First-principles data

When gaseous Ni(PH3) (name: (phosphine)nickel) is calculated with PBE0-D3(BJ)//ωB97X-D3(BJ) (remark: not checked against measurements; the double hybrid and the other functionals disagree), the vertical ionization potential is 6.17 eV, the vertical EA is 0.26 eV and the adiabatic electron affinity is 0.54 eV.
When a Ru atom (in O4Ru; bonded to 4 O, and to Si of the surface) of reacted RuO4 (split into Ru (on Si) and 4 × O (on Si)) on Si(100)-(2×1) with the dangling bond of every dimer atom saturated by one Cl (adsorbed at a surface density of 0.85 × 10¹⁴ per cm²) is calculated with r2SCAN on r2SCAN+rVV10 geometries (remark: other products may be lower), the Bader atomic charge q(Ru) in the electronic ground state is 0.35 e.
When zinc blende AlN with Zn on 25% of the cation sites and Si on 25% of the cation sites (stress-free, one quasi-random Al24Zn12Si12N48 cell) is calculated with DFT-PBEsol (remark: not checked against measurements), the a-axis lattice constant is 4.368 angstrom.
We ran ωB97M-V/SMD//B3LYP-D4 on the aqueous cleavage of the Si-Si bond of SiH2(OH)-SiH2PH2 (a cluster model of phosphorus-doped silicon) by OH⁻ (3 added explicit waters, c(etchant) = 1 mol/L, along the associative path) (remark: this method missed its lab check) and found that its E_el(product complex) − E_el(separated reactants) is -168.5 kJ mol⁻¹.
When the band of the rock of NH2 bonded to Si (7 modes per cell) at the reacting site before the step N-H* + MoCl5 → N-MoCl4* + HCl on β-Si3N4(0001) surface terminated with 6.0 NH2 and 6.0 NH per nm² (1.5 nm² surface cell) is calculated with rev-vdW-DF2 (remark: such values missed their lab check in r2SCAN+rVV10), the intensity-weighted average harmonic wavenumber is 853 cm^-1.
We ran RPBE on a substitutional Cr impurity at the Zr site in rock salt zirconium nitride (remark: not checked against measurements) and found that its one third of the trace of the isotropic elastic dipole tensor, Tr(P)/3 (positive if the defect expands the lattice) is -7.4 eV.
When the O vacancy in baddeleyite-type hafnia (O site with 3 Hf ligands, mean bond length 2.08 Å, net spin moment 1 μB when the charge is +1 and 0 μB when it is 0, metastable geometry at charge 0) is calculated with DD-r2SCAN (remark: the host also self-traps holes; such values missed their lab check), the vertical luminescence energy for valence-band hole capture, initial defect charge 0 is 3.53 eV and the vertical photoionization energy for hole emission from charge state +1 is 5.65 eV.
We ran ωB97M-V//ωB97X-D3(BJ) on the gas-phase dissociation CrO2H2⁻ → Cr(O)H2 + O⁻ (remark: not checked against measurements; unsure, as CCSD(T) disagrees; the double hybrid and the other functionals disagree) and found that its D(0 K) is 6.36 eV.
When the reaction RuO(OH)* + H* → RuO* + H2O* on Ru(0001) is calculated with rev-vdW-DF2 (remark: the saddle is only one stage's, and another may be higher; DFT didn't follow the whole path; the saddle is mainly another motion than the bond's breaking), the Ru-O bond length in the transition state (breaking bond) is 3.44 angstrom, the O-H bond length in the transition state (forming bond) is 0.98 angstrom, the magnitude of the imaginary frequency at the transition state in the rigid-slab approximation is 154 cm^-1, the Bader charge on the adsorbate in the transition state (net) is -0.49 e and the zero-point energy correction to the forward activation energy is 0.09 eV.
We ran hybrid DFT (HSE06) on Al on Hf's site in a stack of amorphous HfO2 between W(110) electrodes with 6.2 more O per nm² (3.1 Å from the electrode's outer plane at interface 1, in the amorphous HfO2, at a site bonded to 7 O, 8.8×10¹³ per cm²) (remark: one site in one model; includes a wider rearrangement of the stack; only its sign was checked against measurements) and found that its ΔΦ_e, positive for increasing effective work function is 0.16 eV.
When SH⁻ formation from AlH(SH) by gas-phase DEA with loss of neutral AlH is calculated with B2GP-PLYP-D3(BJ)//ωB97X-D3(BJ) (remark: not checked against measurements), the reaction threshold energy from thermochemistry at 0 K is 0.46 eV.
When an In atom (bonded to 5 O; to 6 O without the defect; 3.69 Å from the defect) at an O vacancy (charge 0; the missing O was bonded to 2 In and 1 Ga; nearest metals Ga at 1.6 Å, In at 2.2 Å, In at 2.6 Å, Ga at 3.0 Å and In at 3.6 Å) in amorphous In-Ga oxide (In:Ga = 3:1) is calculated with LAK on r2SCAN geometries (remark: such values missed their lab check, which had only other elements; a learned potential made the glass), the indium-115 quadrupolar coupling C_Q is 288 MHz.
When the reaction O-H* + MoO2Cl2 → O-MoO2Cl* + HCl on hydroxylated m-ZrO2(-111) with 4.5 × 10¹⁴ bridging OH/cm² (surface cell area 1.33 nm²) is calculated with ωB97M-V//r2SCAN+rVV10 (remark: r2SCAN+rVV10 missed its lab check on barriers; a higher saddle may lie on the way; includes a rearrangement of the surface; the saddle covers only part of the step), the E_TS − E_IS, with the adsorbed state as initial state (IS) is 0.54 eV.
We ran RPBE on Al at the Ir/TiN coincidence phase boundary with (111) planes facing each other and N-terminated TiN (interfacial solute density of one atom per 1.02 nm², 16:13 surface cells in coincidence at 13.9°, TiN side strained by 0.8% and 0.8%) (remark: not checked against measurements; an idealized interface, with no sites tried inside the TiN) and found that its segregation energy at the most stable site, relative to a substitutional site in bulk Ir (negative = favorable segregation) is -0.77 eV.
When an Ar interstitial in anatase (titanium dioxide) is calculated with DD-RSH-CAM, the minimum Ar–O interatomic distance in charge state 0 is 2.35 angstrom.
When the gas-phase reaction Ru(C2H5)Cp(CO)2 + cyclo[NHSiH2NHSiH2] → Ru(cyclo[NSiH2NHSiH2])Cp(CO)2 + C2H6 (second reactant: a molecular model of a silazane ring of two Si; surface modeled: silicon nitride) is calculated with ωB97M-V//ωB97X-D3(BJ) (remark: not checked against measurements; a structure keeps a stray imaginary mode), the singlet TS enthalpy relative to isolated reactants (T = 298 K) is 226.3 kJ mol⁻¹.
When a F interstitial in sinoite (disilicon dinitride oxide) is calculated with hybrid DFT (HSE06), the minimum F–N interatomic distance in charge state +1 is 1.43 angstrom and the minimum F–Si interatomic distance in charge state -1 is 1.74 angstrom.
We ran transition-state theory on r2SCAN+rVV10 on the reaction O-H* + Hf(NMe2)4 → O-Hf(NMe2)3* + HNMe2 (Hf(NMe2)4 = tetrakis(dimethylamido)hafnium) at a full inhibitor layer of butanethiol (bound by BuSH + OH* → C4H9S* + H2O; 3.1 per nm²) on a-Ta2O5 (4.7 OH/nm²) (1.27 nm² slab cell, gas phase at 10 Pa) (remark: not checked against measurements; from a constrained structure, not a true saddle; one patch of a glass that a learned potential made; the slab has a lower form; with estimated vibrations) and found that its log10 of the pre-exponential factor for the reaction from the adsorbed state in s⁻¹ at 250 °C is 13.1 and its base-10 logarithm of the unimolecular rate constant from the adsorbed state in s⁻¹ at 250 °C is 4.9.
We ran LAK + Boltzmann transport with a constant mean free path on Ni2P4Sr (Fddd) (r2SCAN-relaxed structure, a < b < c) (remark: the same calculation in r2SCAN missed its lab check) and found that its ordinary Hall coefficient R_0 at 295 K in a weak field parallel to a (negative for electron-like carriers) is 0.692 ×10⁻¹⁰ m³/C, its ordinary Hall coefficient R_0 at 295 K in a weak field parallel to b (negative for electron-like carriers) is -4.92 ×10⁻¹⁰ m³/C, its initial slope dρ_H/dB of the ordinary Hall resistivity at 295 K for B ∥ c (negative if electron-like) is 1.15 ×10⁻¹⁰ m³/C and its directionally averaged low-field Hall coefficient R_0 at T = 295 K is -1.03 ×10⁻¹⁰ m³/C.
We ran PBEsol with a finer k-mesh on r2SCAN+rVV10 geometries on FE HfO2(111) (Pca2_1) between (111)-oriented platinum plates with no voltage across them (6 cation layers thick, fcc Pt strained to match the film, abrupt interfaces, single domain, polarization referenced to cubic fluorite) (remark: the same calculation in HSE06 missed its lab check; an electrode reconstructed) and found that its Φ_n (P pointing away from the interface) is 2.37 eV, its electron SBH at the interface on the head side of the polarization vector is 2.48 eV, its Schottky barrier for holes Φ_Bp (P away from the contact) is 2.01 eV and its Schottky barrier for holes Φ_Bp (P toward the contact) is 1.89 eV.
We ran binary-encounter-Bethe (BEB) theory on Hartree-Fock orbitals with an ωB97M-V threshold on gaseous Nb(NH2)5 (name: pentaamidoniobium) (remark: not checked against measurements; Hartree-Fock's electronic state may differ from DFT's) and found that its σ_ion (total, electron impact, 10 eV) is 0.238 Å², its σ_ion (total, electron impact, 12 eV) is 1.16 Å², its σ_ion (total, electron impact, 15 eV) is 3.00 Å², its σ_ion (total, electron impact, 20 eV) is 6.70 Å², its σ_ion (total, electron impact, 30 eV) is 12.0 Å² and its σ_ion (total, electron impact, 50 eV) is 16.6 Å².
When a Co atom (bonded to 5 C and Co) of intact adsorbed dicobalt hexacarbonyl tert-butylacetylene on p(2×2)-O/Ir(111) (0.25 ML, fcc hollow) (adsorbed at a surface density of 0.98 × 10¹⁴ per cm²) is calculated with r2SCAN ΔSCF on r2SCAN+rVV10 geometries (remark: not checked against measurements; at best metastable, as a reacted form is lower; less sure for a transition metal in a compound), the core-level Co 2p3/2 binding-energy shift (relative to Co bonded to 5 C and Co in gaseous CCTBA, after adding the adsorbate-free surface's work function) is -1.14 eV, the initial-state part of the Co 2p3/2 shift (relative to Co bonded to 5 C and Co in gaseous CCTBA, after adding the adsorbate-free surface's work function) is 0.98 eV and the final-state (screening) part of the Co 2p3/2 shift (relative to Co bonded to 5 C and Co in gaseous CCTBA, after adding the adsorbate-free surface's work function) is -2.12 eV.
When polar Pca2₁ Hf0.5Zr0.5O2 containing Ga on 6.25% of cation sites together with compensating O-site vacancies on 1.56% of O sites (Hf15Zr15Ga2O63 SQS (one configuration), (001) film strained biaxially by -3%, collective polarization reversal, o-t-o path) is calculated with DFT-PBEsol (remark: the same calculation in r2SCAN+rVV10 missed its lab check; real films switch at far lower fields), the intrinsic E_c from the steepest slope of the path (forward) is 10.3 MV/cm and the homogeneous-switching coercive field from the path's steepest slope, backward is 9.2 MV/cm.
When the reaction SiH2Cl2(g) → SiH2Cl* + Cl* (dissociative adsorption; SiH2Cl goes to the Ge atom and Cl to the Si atom) at two bonded surface atoms (bare Si and bare Ge) on otherwise H-saturated Si(110) (1.25 nm² supercell) is calculated with HSE06-D3(BJ)//r2SCAN+rVV10 with a ωB97M-V cluster correction (remark: not checked against measurements), the ΔE_ads before reaction (negative if bound) is -0.49 eV and the E(product) − E(separated reactants) is -2.19 eV.